SiH<sub>2</sub>F<sub>2</sub> on the Si-terminated C49-TiSi<sub>2</sub>(021) surface (a < c < b) by rev-vdW-DF2 (remark: some starts fell apart, so it may be short-lived) -> shortest bond from adsorbate Si to surface Ti 3.05 Å, shortest bond from adsorbate H to surface Ti 1.89 Å, longest F-Si bond length within the adsorbate 1.61 Å, longest Si-H bond length within the adsorbate 1.54 Å
SiH<sub>2</sub>Cl adsorbate on the Si termination of TiSi(210) (axis convention b < c < a) by rev-vdW-DF2 -> shortest bond from adsorbate Si to surface Ti 2.49 Å, shortest bond from adsorbate Si to surface Si 2.88 Å, shortest bond from adsorbate H to surface Ti 2.01 Å, shortest bond from adsorbate Cl to surface Ti 2.56 Å, longest Si-H bond length within the adsorbate 1.60 Å, Si-Cl bond length within the adsorbate 2.30 Å
SiH<sub>3</sub> adsorbate on a clean TiN(100) substrate, undissociated, 0.86 molecules/nm² by r²SCAN+rVV10 (remark: the program warned about an electronic state) -> shortest bond from adsorbate Si to surface Ti 2.64 Å, shortest bond from adsorbate H to surface Ti 2.06 Å, largest change in Si-H bond length on adsorption 0.084 Å